First-principles data

Crystal & Space group & Functional & Density of states within about 0.2 eV of the Fermi energy [states/eV per atom] & Average band velocity magnitude at E$_F$ [10⁵ m/s] \\
\hline
AgBi & P4/mmm, #123 & r2SCAN & 0.370 & 12.21 \\